- Ca2MnPt3 (R-3m), (10-11) surface, ending in half a plane of Pt over Ca: r2SCAN Pt surface-atom displacement along the outward normal, referenced to the slab center -0.16 Å
- alpha-sodium monouranate, (100) surface plane, top layer O, then O and Na: r2SCAN O surface-atom displacement along the outward normal, referenced to the slab center -0.13 Å
- Cu₂SiTe₃ (Cc, No. 9), (010) surface plane, top layer half a layer of Cu₂Te₂, then CuSiTe₂: r2SCAN+rVV10 Te surface-atom displacement along the outward normal, referenced to the slab center 0.29 Å, Cu surface-atom displacement along the outward normal, referenced to the slab center -0.72 Å
- LiCa₃OsO₆ (R3̄c, No. 167), (101̄1) surface plane, top layer half a layer of LiCa, then O: r2SCAN Li surface-atom displacement along the outward normal, referenced to the slab center -0.21 Å, Ca surface-atom displacement along the outward normal, referenced to the slab center -0.12 Å
- AgMn(PO4)2 (C2/m), (001) surface, ending in half a plane of Ag over O: r2SCAN Ag surface-atom displacement along the outward normal, referenced to the slab center -0.29 Å
- antiperovskite La₃AlN (Pm3̄m, No. 221), (110) surface plane, top layer half a layer of La, then LaAlN: r2SCAN+rVV10 La surface-atom displacement along the outward normal, referenced to the slab center -0.39 Å
- Ba2As2S5 (Pca21), (210) surface, ending in half a plane of As2S10 over AsS: r2SCAN+rVV10 As surface-atom displacement along the outward normal, referenced to the slab center -0.33 Å
- BCBF (BaCa(BO₃)F) (Cm, No. 8), (010) surface plane, top layer O, then CaF: r2SCAN O surface-atom displacement along the outward normal, referenced to the slab center -0.30 Å
- YSc₂In₃Te₆ (C2/m, No. 12), (101̄) surface plane, top layer 2 Te, then Te: r2SCAN+rVV10 Te surface-atom displacement along the outward normal, referenced to the slab center 0.06 Å
- Na2BaMg(PO4)2 (P-3), (10-10) surface, ending in O over NaPO: r2SCAN O surface-atom displacement along the outward normal, referenced to the slab center -0.33 Å
- ScNi (Pm3̄m, No. 221), (110) surface plane, top layer ScNi, then ScNi: r2SCAN Ni surface-atom displacement along the outward normal, referenced to the slab center -0.27 Å, Sc surface-atom displacement along the outward normal, referenced to the slab center 0.04 Å
- tetragonal MnV₂O₄ (I4₁/a, No. 88), (101) surface plane, top layer half a layer of V, then Mn: r2SCAN+U V surface-atom displacement along the outward normal, referenced to the slab center -0.08 Å